When Ir_4 cluster on the clean m-ZrO₂(-111) surface (lowest form found, unreacted with the surface) is calculated with HSE06+D3(BJ)//r2SCAN+rVV10 (remark: the same calculation in r2SCAN+rVV10 missed its lab check), the binding energy per atom against free atoms (positive if bound) is 4.58 eV. We ran DFT (PBEsol) on Ag(111)-supported Nb6 cluster (lowest form found, unreacted with the surface) (remark: the same calculation in r2SCAN+rVV10 missed its lab check; the program warned about an electronic state) and found that its binding energy per atom against free atoms (positive if bound) is 5.82 eV. We ran rev-vdW-DF2 on a 5-atom Nb cluster on hydroxylated α-Al2O3(0001), with 15.3 bridging OH per nm² (lowest form found, unreacted with the surface) (remark: the same calculation in r2SCAN+rVV10 missed its lab check; rests on an intact structure that is metastable against reacting with the surface; the program warned about an electronic state) and found that its binding energy per atom against free atoms (positive if bound) is 4.73 eV. We ran DFT (PBEsol) on Pt_5 cluster on β-Si₃N₄(10-10) with 4.5 NH₂ and 4.5 NH groups per nm² (lowest form found, unreacted with the surface) (remark: the same calculation in r2SCAN+rVV10 missed its lab check; may include a change of the surface itself; a lower flat form between the capping groups may have been missed; the program warned about an electronic state; the flat form isn't level) and found that its binding energy per atom against free atoms (positive if bound) is 4.53 eV.